Computed values

At the HISS level, O-vacancy defect in a-In-Ga-Zn-O of metal composition In:Ga:Zn = 2:1:1 (atomic) (sample #2 (171 atoms), Fermi level at the CBM, relative to ½O<sub>2</sub>) (remark: a learned potential made the glass; not checked against measurements) shows an E<sub>form</sub> (q = 0, most stable site) of 2.88 eV. At the DFT-HSE06 level, interstitial hydrogen in low-density amorphous InGaZnO<sub>4</sub> (5.24 g/cm³) (sample #7 (168 atoms), Fermi level at the CBM, relative to ½H<sub>2</sub>) (remark: a learned potential made the glass; not checked against measurements; includes a lasting rearrangement of the glass) shows a minimum E<sub>form</sub> over sites (q = -1, hydroxyl next to 2 trapped electrons) of -0.87 eV. According to DD-PBE0, O vacancy in a-Ga<sub>2</sub>O<sub>3</sub> (sample #5 (180 atoms), Fermi level at the CBM, relative to ½O<sub>2</sub>) (remark: a learned potential made the glass; not checked against measurements; corrected for the glass's own relaxation) has an E<sub>form</sub> (q = +2, most stable site) of 4.20 eV and an E<sub>form</sub> (q = 0, most stable site) of 2.75 eV. According to DFT-r2SCAN, oxygen vacancy in amorphous gallium–zinc oxide (Ga:Zn atomic ratio 1:2) (sample #2 (156 atoms), Fermi level at the CBM, relative to ½O<sub>2</sub>) (remark: a learned potential made the glass; not checked against measurements) has an E<sub>form</sub> (q = +2, most stable site) of 2.50 eV.